Q: What does HSE06 ΔSCF on r2SCAN geometries give for an O atom (neighbours Zn at 2.02 Å (which has 4 O), In at 2.12 Å (5 O), In at 2.16 Å (5 O), Zn at 2.26 Å (4 O); 1.61 Å from the defect) at an O vacancy (charge +2; the missing O was bonded to 2 In and 2 Zn; nearest metals Zn at 2.1 Å, Zn at 2.2 Å, In at 2.3 Å, In at 2.8 Å and In at 3.3 Å) in amorphous In-Zn-O with In:Zn = 1:1 (remark: not checked against measurements; a learned potential made the glass; without the cell's charged background, about 0.2 eV higher per unit of positive charge)?
A: The O 1s core-level binding energy shift relative to the O average in the defect-free film is 1.05 eV.

Q: What does LAK ΔSCF on r2SCAN geometries give for a random atom in amorphous Ga-Zn oxide (Ga:Zn = 2:1) (defect-free) (remark: not checked against measurements; a learned potential made the glass)?
A: The highest O 1s core-level shift among 64 sites, relative to the mean O 1s binding energy of the defect-free film is 0.75 eV, the O 1s binding energy shift scatter (1σ, 64 sites) is 0.46 eV, the mean O 1s binding-energy shift of the 30 sites coordinated by 2 Ga and 1 Zn, referenced to the mean for O in the defect-free film is 0.02 eV, the mean O 1s binding-energy shift of the 4 sites coordinated by 2 Ga and 2 Zn, referenced to the mean for O in the defect-free film is 0.06 eV, the mean shift in O 1s core-electron binding energy (ΔCEBE) across the 18 sites whose first coordination shell is 3 Ga, measured from the O average in the defect-free film is 0.44 eV and the mean O 1s binding-energy shift of the 7 sites coordinated by 1 Ga and 2 Zn, referenced to the mean for O in the defect-free film is -0.69 eV.

Task: estimate the HSE06 ΔSCF on r2SCAN geometries result for an O atom (neighbours In at 2.12 Å (which has 5 O), In at 2.16 Å (5 O), In at 2.20 Å (6 O), In at 2.24 Å (5 O); 2.73 Å from the defect) at an O vacancy holding one H (charge -1; as H on metal; the missing O was bonded to 4 In; nearest metals In at 2.1 Å, In at 2.1 Å, In at 2.5 Å, In at 2.6 Å and In at 2.8 Å) in amorphous In-Ga-Zn oxide (In:Ga:Zn = 3:1:1) (remark: not checked against measurements; a learned potential made the glass; it may ionize in a larger cell; metals trap two of the electrons, and in HSE06 such forms are almost never as stable as charge +1; without the cell's charged background, about 0.2 eV higher per unit of positive charge).
Answer: O 1s core-level binding energy shift relative to the O average in the defect-free film -0.59 eV

Task: estimate the PBEsol ΔSCF on r2SCAN geometries result for an O atom (bonded to 2 Ta at 1.87 to 1.92 Å with an angle of 157°; 3.4 Å from the defect's centre; 5.2 Å into the amorphous Ta2O5 from the electrode's outer plane) at N on O's site (2.0 Å into the amorphous Ta2O5 from the electrode's outer plane) in a stack of amorphous Ta₂O₅ film with TiN(001) top and bottom electrodes and 5.2 × 10¹⁴ cm⁻² of extra oxygen (remark: atoms' shifts narrowly missed their lab check; one small model of the interface).
Answer: O 1s chemical shift relative to the same atom in the absence of the defect -0.23 eV, O 1s chemical shift due to initial-state effects, relative to the same atom in the defect-free system -0.18 eV and final-state contribution to the O 1s core-level shift relative to the same atom without the defect -0.05 eV

Task: estimate the r2SCAN ΔSCF on r2SCAN+rVV10 geometries result for an O atom (bonded to C and Al) of intact adsorbed Al(OEt)3 on low-cristobalite SiO₂ (101) facet terminated by single silanols at 4.9/nm² (adsorbate coverage of 0.61 per nm²) (remark: not checked against measurements).
Answer: core-level O 1s binding-energy shift (relative to O bonded to C and Al in gaseous Al(OEt)3) -0.63 eV, initial-state part of the O 1s shift (relative to O bonded to C and Al in gaseous Al(OEt)3) -0.15 eV and final-state (screening) part of the O 1s shift (relative to O bonded to C and Al in gaseous Al(OEt)3) -0.48 eV

Task: estimate the LAK ΔSCF on r2SCAN geometries result for an O atom (neighbours Zn at 1.95 Å (which has 4 O), Zn at 2.02 Å (5 O), Zn at 2.06 Å (5 O), In at 2.29 Å (4 O); 2.26 Å from the defect) at an O vacancy with one H 4.0 Å away (charge -1; as H on metal; the missing O was bonded to 4 Zn; the metals nearest to the vacant site are In at 1.9 Å, Zn at 2.0 Å, Zn at 2.0 Å, Zn at 2.0 Å and In at 3.2 Å) in amorphous In-Zn-O with In:Zn = 1:5 (remark: not checked against measurements; a learned potential made the glass; it may ionize in a larger cell; metals trap two of the electrons, and in HSE06 such forms are almost never as stable as charge +1; without the cell's charged background, about 0.2 eV higher per unit of positive charge).
Answer: O 1s core-level binding energy shift relative to the O average in the defect-free film -0.80 eV

Q: What does PBEsol ΔSCF on HSE06 geometries give for an O atom (bonded to 2 Si at 1.63 to 1.64 Å with an angle of 126°; 2.7 Å from the defect's centre; 1.1 Å into the amorphous SiO2 from the interface) at an O vacancy with added N (charge -1; 1.7 Å into the amorphous SiO2 from the interface) in a stack of amorphous SiO₂ on an amorphous InGaZnO₄ substrate (structural model 2) (remark: atoms' shifts narrowly missed their lab check; one small model of the interface; includes this model's interface dipole)?
A: The O 1s CLS vs. mean BE inside defect-free a-InGaZnO₄ is 0.67 eV, the oxygen 1s chemical shift excluding final-state screening, referred to the average photoemission line inside the amorphous InGaZnO₄ film without the defect is -0.75 eV and the screening contribution to the O 1s binding-energy shift with respect to the average inside the a-InGaZnO₄ without the defect is 1.42 eV.

Q: What does LAK ΔSCF on r2SCAN geometries give for an O atom (bonded to 2 Hf at 2.01 to 2.02 Å and 1 Ti at 2.11 Å; 2.9 Å from the defect's centre; 2.1 Å into the monoclinic HfO2(001) from the electrode's outer plane) at interstitial B (0.6 Å outside the electrode's outer plane) in a stack of monoclinic HfO2(001) between Ti3AlC(001) electrodes (remark: atoms' shifts narrowly missed their lab check; one small model of the interface; the stack's own moments are left out)?
A: The O 1s chemical shift relative to the same atom in the absence of the defect is -0.26 eV.

Q: What does HSE06 ΔSCF on r2SCAN geometries give for an O atom (neighbours Zn at 1.97 Å (which has 4 O), In at 2.08 Å (4 O), In at 2.16 Å (5 O), In at 2.55 Å (6 O); 3.02 Å from the defect) at interstitial H (charge -1; as H on metal; nearest metals Zn at 1.7 Å, In at 2.0 Å, Zn at 2.7 Å, In at 2.8 Å and Zn at 2.9 Å) in amorphous In-Zn-O with In:Zn = 1:2 (remark: not checked against measurements; a learned potential made the glass; usually not the lowest form at this charge; includes a lasting rearrangement of the glass; without the cell's charged background, about 0.2 eV higher per unit of positive charge)?
A: The O 1s core-level binding energy shift relative to the O average in the defect-free film is 0.48 eV.

Q: What does PBEsol ΔSCF on r2SCAN+rVV10 geometries give for an O atom (bonded to O and 2 Ti of the surface) of adsorbed atomic O on bare anatase TiO2(101) (coverage 0.86 per nm²) (remark: not checked against measurements)?
A: The O 1s chemical shift referenced to the oxygen atom bonded to 2 H in the free H₂O molecule is -1.70 eV.

Q: What does PBEsol ΔSCF on r2SCAN+rVV10 geometries give for an O atom (in C6MoO5; bonded to C; one of 4 alike) of reacted Mo(CO)6 (split into C6MoO5 (on Si and Ti) and O (on Si and Ti)) on bare, unpassivated (001) surface of the C54 polymorph of TiSi₂ (adsorbate coverage of 0.64 per nm²) (remark: not checked against measurements; the thin slab distorts; the surface is metastable, as it has a lower form; other products may be lower)?
A: The O 1s XPS chemical shift (work function of the adsorbate-free surface added) from O bound to C in gas-phase molybdenum hexacarbonyl is -3.40 eV.

Task: estimate the HSE06 ΔSCF on r2SCAN+rVV10 geometries result for an O atom (bonded to 2 Si of the surface; one of 2 alike) of reacted O2 (split into 2 × O (on Si)) on Cl-terminated Si₀.₅Ge₀.₅(100)-(2×1) (one Cl per dimer atom) (adsorbate coverage of 0.82 per nm²) (remark: not checked against measurements; one random arrangement of the alloy; other products may be lower).
Answer: O 1s chemical shift referenced to the oxygen atom bonded to 2 H in the free H₂O molecule -2.80 eV

Task: estimate the LAK ΔSCF on r2SCAN geometries result for an O atom (of a hydroxyl; neighbours Ga at 1.90 Å (which has 4 O), Zn at 2.03 Å (4 O), Zn at 2.15 Å (5 O); H at 1.022 Å; 1.02 Å from the defect) at interstitial H (charge -1; as a hydroxyl; nearest metals Ga at 2.3 Å, Zn at 2.4 Å, Zn at 2.5 Å, Zn at 2.6 Å and In at 2.6 Å) in amorphous InGaZnO4 (cooled at 3 K/ps) (remark: a learned potential made the glass; it may ionize in a larger cell; metals trap two of the electrons, and in HSE06 such forms are almost never as stable as charge +1; without the cell's charged background, about 0.2 eV higher per unit of positive charge).
Answer: O 1s core-level binding energy shift relative to the O average in the defect-free film 0.93 eV

Q: What does HSE06 ΔSCF on r2SCAN geometries give for an O atom (neighbours Ga at 1.89 Å (which has 4 O), Ga at 1.89 Å (4 O), Zn at 2.09 Å (5 O), Zn at 2.16 Å (4 O)) in amorphous Ga-Zn-O with Ga:Zn = 1:1 (quenched, defect-free, sample ID 5) (remark: not checked against measurements; a learned potential made the glass)?
A: The O 1s core-level binding energy shift relative to the O average in the defect-free film is 0.48 eV.

Task: estimate the HSE06 ΔSCF result for an O atom (bonded to 2 In at 2.06 to 2.32 Å and 1 Hf at 2.21 Å; 2.3 Å from the defect's centre; 1.2 Å into the amorphous In2O3 from the interface) at an O vacancy with 2 N in place of 2 O beside it (charge +2; 0.6 Å into the amorphous In2O3 from the interface) in a stack of amorphous HfO2 on amorphous In2O3 (remark: atoms' shifts narrowly missed their lab check; one small model of the interface; includes a wider rearrangement of the stack).
Answer: O 1s chemical shift relative to the same atom in the absence of the defect -0.08 eV

Task: estimate the PBEsol ΔSCF on HSE06 geometries result for an O atom (bonded to 2 Si at 1.60 to 1.76 Å with an angle of 116°; 2.9 Å from the defect's centre; 0.4 Å into the amorphous SiO2 from the interface at the C face (000-1) of 4H-SiC) at a Si vacancy (charge -1; spin moment 1 μB; 1.4 Å into the 4H-SiC from the interface at the C face (000-1) of 4H-SiC) in a stack of SiO2 on the polar faces of 4H-SiC (remark: atoms' shifts narrowly missed their lab check; one small model of the interface; the mean of any spin-split line; atoms move off their sites).
Answer: O 1s CLS vs. mean BE inside defect-free a-SiO₂ -2.15 eV